HSE06 ΔSCF on r²SCAN+rVV10 geometries run on low-cristobalite SiO2 (101) facet terminated by single silanols at 4.9/nm², N atom (in C10H25HfN2O; bonded to 2 C and Hf; one of 2 alike) of the adsorbed product of the step O-Hf(NEtMe)3* + tBuOH → O-Hf(NEtMe)2(OtBu)* + HNEtMe (earlier: Hf(NEtMe)4 binds at O-H and loses NEtMe as HNEtMe), coverage 0.61 per nm² (remark: its lab check passed, but had no case like this; the product may have lower forms) finished: core-level N 1s binding energy (from the vacuum level of the adsorbate-free surface, calibrated to one measured line) = 402.68 eV
PBEsol ΔSCF on r²SCAN+rVV10 geometries run on NH2/NH-terminated β-Si3N4(0001) with 6.0 NH2 nm⁻² and 6.0 NH nm⁻², surface N atom (bonded to 3 H and Si; donating an H bond to Br, donating an H bond to N; level with the adsorbate-free surface's top heavy atom) beside reacted HBr (split into Br (with no bond to the surface) and H (on N)), coverage 0.67 per nm² (remark: its lab check passed, but had no case like this; other products may be lower) finished: core-level N 1s binding energy (from the vacuum level of the adsorbate-free surface, calibrated to one measured line) = 403.86 eV, core-level N 1s binding-energy shift (relative to the substrate's own line) = 3.31 eV